First-principles data

Crystal & Space group & Case & Method & Result \\
\hline
GaP$_{6}$N$_{11}$ & Cm, monoclinic & - & r2SCAN+rVV10 & bulk elastic modulus 187 GPa \\
Mo$_{3}$Ga$_{2}$N$_{2}$ & P-6m2, hexagonal & - & r2SCAN & average volume per atom 12.6 Å³/atom \\
Ni$_{2}$GeP & Pbca, orthorhombic & - & r2SCAN & E$_{f}$ -0.36 eV per atom \\
Sc2Ni2Cu5 & C2/m & - & PBEsol & rigidity modulus 61 GPa; tensile modulus 160 GPa \\
Mg$_{2}$Hf$_{5}$O$_{12}$ & P1, triclinic & - & r2SCAN & ρ 8.72 g/cc; E$_{coh}$ 7.24 eV per atom \\
CsLiMg$_{2}$O$_{3}$ & Ama2, orthorhombic & - & GW (G0W0 from r2SCAN) & calculated energy gap 5.91 eV \\
Hf$_{4}$N$_{5}$ & I4/m, tetragonal & - & r2SCAN & ρ 11.53 g/cc; energy relative to the most stable decomposition products 32 meV per atom; E$_{coh}$ 7.34 eV per atom; Fermi-level density of states 0.16 per eV per atom \\
Li$_{5}$AlHF$_{7}$ & P2$_{1}$3, cubic & - & HSE06 & calculated energy gap 7.80 eV \\
Ca$_{4}$Ni$_{11}$FeO$_{16}$ & P1, triclinic & neutral Ni vacancy defect, Ni-rich & r2SCAN+U & ΔE$_{f}$ 0.37 eV \\
CsSi$_{27}$Sb$_{3}$ & P-31m, trigonal & - & r2SCAN & net magnetic moment μ 0.00 μB per atom \\
BiMgAsBr$_{2}$ & R3m, rhombohedral & - & HSE06+D3 & calculated smallest valence-to-conduction band separation at the same k-point 1.76 eV; calculated band gap with SOC 1.24 eV; ρ 5.59 g/cc; energy relative to the most stable decomposition products 99 meV per atom \\
SnICl & Pca2$_{1}$, orthorhombic & - & r2SCAN+rVV10 & bulk elastic modulus 11 GPa \\